Simulation summary

Mo_6/ML-MoTe₂ (ML = monolayer), most stable structure that is 3D or stands on the surface | r2SCAN+rVV10 | minimum Mo-Mo interatomic distance in the cluster: 2.38 Å | d_min(Te_surf): 2.65 Å | cluster net charge from Bader analysis: 0.92 e | net Hirshfeld spin moment of the cluster: 0.7 μ_B | adhesion energy of the cluster to the support, without cluster relaxation energy (positive = attractive): 5.32 eV
ordered Hf₀.₅Zr₀.₅O₂ (P2₁, No. 4), hafnium-site chromium (Cr(Hf)), atomically ordered alloy | DD-RSH-CAM | nearest-neighbor Cr-O distance (charge state -2): 2.05 Å | Δr(Cr) from the lattice site, q = -2: 0.17 Å | nearest-neighbor Cr-O distance (charge state -3): 2.05 Å | Δr(Cr) from the lattice site, q = -3: 0.17 Å
ZnGaInO₄ (P2/m, No. 10), zinc-on-gallium antisite defect complexed with a gallium-on-zinc antisite defect (Zn(Ga)–Ga(Zn)), Ga and Zn ordered in rows, charge +1, spin 1/2, about C1 symmetry, nucleus: O with 1 Zn at 1.97 Å and 3 In at 2.17 to 2.19 Å, 2.92 Å from the atom with the most spin | DD-PBE0 on HSE06 geometries | Fermi contact hyperfine coupling a_iso of ¹⁷O: -3.74 MHz | ¹⁷O dipolar hyperfine coupling T (A∥ = a_iso + 2T): -5.63 MHz | nuclear quadrupole coupling constant of ¹⁷O: -0.75 MHz | N↑ − N↓ in the atom's Voronoi cell: 0.030 electrons
the gas-phase protolysis RhCl3 + HCOOH → Rh(HCOO)Cl2 + HCl | CCSD(T)//ωB97X-D3(BJ) (remark: the same calculation in ωB97M-V missed its lab check on activation energies; a ground state's spin is unsure; its basis overbinds saddles with such heavy atoms, so the barrier is probably too low) | activation enthalpy ΔH‡ at 298 K for the singlet pathway from isolated reactants: -19.5 kJ mol⁻¹
H-terminated Ge(001)-(2×1) except at the reaction site, reaction Ge2H6(g) → GeH3* + GeH3* (dissociative adsorption) at the two atoms of one dimer (bare Ge and bare Ge), surface cell area 2.56 nm² | r2SCAN+rVV10 (remark: other bonds change too; the product isn't quite the equation's) | change in zero-point energy from the separated reactants to the product: -0.04 eV
wet-etch step in which aqueous OH⁻ breaks the Ge-O bond of the SiGe oxide model Ge(OH)₃-OSiH₃, 3 extra explicit H2O, [etchant] = 1 M, associative pathway | B3LYP-D4/C-PCM (remark: this method missed its lab check) | increase in Gibbs energy at 25 °C across the pair of points setting the barrier in ωB97M-V: 23.9 kJ mol⁻¹
substitutional tungsten (W_Ga) with additional hydrogen near the a-SiO₂/a-InGaZnO₄ heterointerface, depth in a-InGaZnO₄ = 6.1 Å, relative to interface 1 | HSE (remark: one site in one model; includes a wider rearrangement of the stack; not checked against measurements) | hydrogen binding energy (positive when bound, relative to the free atom) for a charge-conserving reaction at q = +2: 2.37 eV
gaseous B(O)H, name: hydridooxoboron | ωB97M-V without VV10//ωB97X-D3(BJ) (remark: not checked against measurements) | mean static electronic polarisability: 2.51 Å³
amorphous TiO2 with 4.1 OH per nm², MoO2Cl2 adsorbed on a full inhibitor layer of acetic acid (bound by AcOH + OH* → C2H3O2* + H2O; 4.1 per nm²), less one molecule per cell,, 1.46 nm² cell | transition-state theory on rev-vdW-DF2//r2SCAN+rVV10 (remark: not checked against measurements; one patch of a glass that a learned potential made; with estimated vibrations) | Arrhenius activation energy for molecular desorption (400 °C): 0.75 eV | base-10 logarithm of the rate constant for desorption of the intact molecule in s⁻¹ at 250 °C: 10.7 | base-10 logarithm of the rate constant for desorption of the intact molecule in s⁻¹ at 400 °C: 12.3
(100)-oriented orthorhombic Hf₀.₅Zr₀.₅O₂ on amorphous SiO₂, Hf atom (bonded to 6 O at 2.10 to 2.18 Å; 2.2 Å from the defect's centre; 4.1 Å into the orthorhombic Hf0.5Zr0.5O2 from the interface) at an O vacancy (charge +1; spin moment 1 μB; 3.0 Å into the orthorhombic Hf0.5Zr0.5O2 from the interface) in a stack | r2SCAN ΔSCF on HSE06 geometries (remark: atoms' shifts narrowly missed their lab check; one small model of the interface; the alloy is an ordered stand-in; the mean of any spin-split line; the frozen core made Hf's shifts 21% too large in test molecules) | XPS binding-energy shift of Hf 4f from the same atom's defect-free value: -0.17 eV
diffusion of the pair of substitutional As and a vacancy on Si sites along the Σ13 (510)[001] symmetric tilt grain boundary in diamond-cubic Si, charge state q = 0 | r²SCAN (remark: not checked against measurements) | defect segregation energy E_seg, referenced to the same defect in bulk silicon (negative if bound): -1.36 eV
amorphous-phase Ga₂O₃, Ga atom (bonded to 5 O; 3.48 Å from the defect) at an O vacancy holding one H (charge +1; as H on metal; the missing O was bonded to 3 Ga; nearest metals Ga at 1.7 Å, Ga at 1.9 Å, Ga at 2.5 Å, Ga at 3.1 Å and Ga at 3.5 Å) | r²SCAN (remark: not checked against measurements; a learned potential made the glass; without the cell's charged background, about 0.2 eV higher per unit of positive charge; with the core hole its sign may differ) | initial-state ΔBE(Ga 1s) vs. the Ga mean in the defect-free film: -0.20 eV | ΔEB(Ga 1s, initial state) with respect to the same site in the defect-free cell: -0.03 eV
cyclo[C(CH₂CH₃)CH₂CH₂CH₂CH₂CH] surface species on ruthenium (10-15) | r2SCAN+rVV10//rev-vdW-DF2 (remark: the same calculation in rev-vdW-DF2 missed its lab check) | E_ads (negative if bound): -2.56 eV | formation energy w.r.t. CH₄(g) + H₂(g): 4.63 eV
P2O5-SiO2 glass with an atomic ratio Si:P of 8:1 (model composition Si₃₂P₄O₇₄), reaction P-O + H2 → P-H + H-O of one molecule with one P-O bond, minimum over the sampled bonds of this type | r2SCAN+rVV10 (remark: this method missed its lab check on reaction energies; the glass is a bond-switching model) | product-state energy with the free molecule plus empty glass as the zero of energy (negative = more stable): -0.14 eV
zinc-blende InSb (F-43m), La on In's site, with the pure elements as reservoirs | r2SCAN+rVV10 with HSE06 band edges (remark: an unsure finite-size correction; not checked against measurements) | defect formation energy E^f for a mid-gap Fermi level: -0.57 eV | most stable charge state with the Fermi level at midgap: 0.00 e
Si vacancy near the HfO₂/Si(001) interface, 8.5 Å inside the Si from Si/HfO₂ interface 1 (top (001) face of Si), site with 4 bonds to Si | HSE (remark: one site in one model; this method missed its lab check) | effective correlation energy U_eff at charge state +1: 0.47 eV
Hf(CH3)2Cp2 adsorbed on Hf/N-terminated HfN(100) | detailed balance with unit sticking on optB88-vdW//rev-vdW-DF2 (remark: the same calculation in rev-vdW-DF2 missed its lab check on binding energies; the program warned about an electronic state) | log₁₀ of the desorption rate coefficient in s⁻¹ at 200 °C: 4.8 | log₁₀ of the desorption rate coefficient in s⁻¹ at 300 °C: 7.0 | log₁₀ of the desorption rate coefficient in s⁻¹ at 400 °C: 8.5
H loss from cyclo[C(CCH₂)CHCHCHCH]* to the surface, giving cyclo[C(CCH)CHCHCHCH]* + H*, on Al/Ir-terminated IrAl(110) | rev-vdW-DF2 | C-H bond length in the transition state (breaking bond): 1.54 Å | ν_imag of the transition state (magnitude, slab frozen): 892 1/cm | net adsorbate charge at the transition state from Bader analysis: -1.16 e | E_ZPE(TS) − E_ZPE(IS): -0.14 eV
alpha-quartz SiO₂, oxygen-site nitrogen complexed with silicon-site aluminum (N(O)–Al(Si)), charge 0, spin 1, about C1 symmetry, nucleus: O with 1 Si at 1.58 Å and 1 Al at 1.70 Å, 2.78 Å from the atom with the most spin | HSE | Fermi contact hyperfine coupling a_iso of ¹⁷O: -3.54 MHz | ¹⁷O dipolar hyperfine coupling T (A∥ = a_iso + 2T): -1.90 MHz | nuclear quadrupole coupling constant of ¹⁷O: -3.45 MHz | ηQ: 0.24 | N↑ − N↓ in the atom's Voronoi cell: 0.020 electrons | atomic s spin population ρs (PAW sphere): 0.001 electrons
ZrB₂ (P6/mmm, No. 191), (0001) cleavage, structure type: AlB₂, bulk layer spacing at the cut: 1.78 Å, terminations of the two faces: Zr/B | r²SCAN | areal density of broken bonds: 69.0 per nm² | elastic stiffness C′_33 (x′_3 along the plane normal): 441 GPa
3C-GaP, phosphorus-site chlorine (Cl(P)) | r2SCAN with HSE06 band edges (remark: a charge may not be stable) | zero-phonon line (ZPL) for hole capture at q = +1: 1.48 eV | structural relaxation energy after a defect of charge +1 captures a hole: 0.15 eV | average phonon energy for hole capture in charge state +1: 30 meV | lower limit on the Huang–Rhys factor for hole capture by a center of charge +1: 5.0 | classical activation barrier to radiationless hole capture at a centre of charge +1: 2.89 eV | PL band width W(300 K) for hole capture by the +1 state: 0.22 eV
the reaction H2* + O* → OH* + H* on Mo(111) | optB88-vdW//rev-vdW-DF2 (remark: not checked against measurements) | reaction energy with each species adsorbed separately: -0.30 eV
Si dangling bond (backed by two Si and one Ge) with added H near the interface of HfO2/SiO2 on Si0.5Ge0.5(001) strained to Si, 0.6 Å from interface 1 into the Si₀.₅Ge₀.₅, whose upper (001) face abuts SiO₂ | HSE (remark: one site in one model; a lower structure may be missing; includes a wider rearrangement of the stack; this method missed its lab check) | binding energy (positive if bound) relative to interstitial H 6.7 Å into the Si0.5Ge0.5 (Fermi level at the VBM of Si0.5Ge0.5): 2.41 eV
pristine (100) facet of Cu, ordered monolayer of the thiol C11H24OS (R-SH → RS* + ½ H2, R = 11-hydroxyundecyl), surface density 3.94 molecules per nm², 1 in each cell | r2SCAN+rVV10 on rev-vdW-DF2 geometries (remark: not checked against measurements) | surface work function prior to functionalisation: 4.69 eV
reaction Rh(MeCp)(chd)* + O* → Rh(cyclo[C(CH2)CHCHCHCH])(chd)* + OH* on Rh(111), chd: 1,3-cyclohexadiene | RPBE//rev-vdW-DF2 (remark: this method puts whole depositions too far uphill) | reaction energy with each species adsorbed separately: -0.74 eV
neutral Mg atom interacting with a neutral Fe atom in vacuum, energetically most favorable electronic state identified | scalar-relativistic r2SCAN | E_HOMO at R = 0.15 Å: -7.98 eV | E_HOMO at R = 0.2 Å: -6.90 eV | E_HOMO at R = 0.25 Å: -6.15 eV | E_HOMO at R = 0.3 Å: -6.04 eV | E_HOMO at R = 0.35 Å: -6.08 eV | E_HOMO at R = 0.4 Å: -6.61 eV
Cu₂O (Pn-3m, No. 224), zinc at an interstitial site (Znᵢ), μi = μi(pure element) for every species | HSE (remark: a lower state may be missing; not checked against measurements) | defect formation energy E^f for a mid-gap Fermi level: 2.90 eV | most stable charge state with the Fermi level at midgap: 1 e | formation energy at the VBM for charge state +1: 1.89 eV | formation energy at the VBM for charge state 0: 2.92 eV
fluorinated m-ZrO₂(-111) (18.0 F/nm²) with adsorbed RuO₄, adsorbed without dissociation, 0.75/nm² | r2SCAN+rVV10 (remark: the surface is metastable, as it has a lower form) | shortest adsorbate–surface O–Zr distance: 2.40 Å | largest Δd(Ru-O) on adsorption: 0.030 Å
reaction cyclo[CH(SiH)CHCHCHCH]* → (Cp)* + SiH* on Si-terminated NiSi₂(111) | rev-vdW-DF2 (remark: this method missed its lab check) | energy barrier for the surface reaction from the adsorbed initial state: 0.47 eV
gas-phase silylation reaction NbCl₅ + Si₂H₆ → Nb(SiH₃)Cl₄ + SiH₃Cl | ωB97X-D3(BJ) | ΔS of reaction at 1 bar and 298 K: 17.3 J/(mol K) | ZPE contribution to the enthalpy of reaction: 3.0 kJ mol⁻¹
gas-phase oxidative addition CoCp(CO) + H2O → CoHCp(OH)(CO) | ωB97M-V//ωB97X-D3(BJ) (remark: this method missed its lab check on activation energies) | transition-state enthalpy relative to the separated reactants at 298 K for the triplet pathway: 142.2 kJ mol⁻¹
amorphous HfO₂ with 6.7 × 10¹⁴ F atoms/cm², inhibitor layer of butanethiol (bound by BuSH + F* → C4H9S* + HF), 1.19 nm² surface unit cell | rev-vdW-DF2//r2SCAN+rVV10 (remark: r2SCAN+rVV10 missed its lab check on layers' densities and losses; one patch of a glass that a learned potential made; sensitive to the site; the full layer is unfavourable at 200 °C and 100 Pa; the slab has a lower form; this layer may not form) | full-layer coverage, until sites run out or further molecules gain over 0.8 eV less than the first: 4.2 molecules per nm²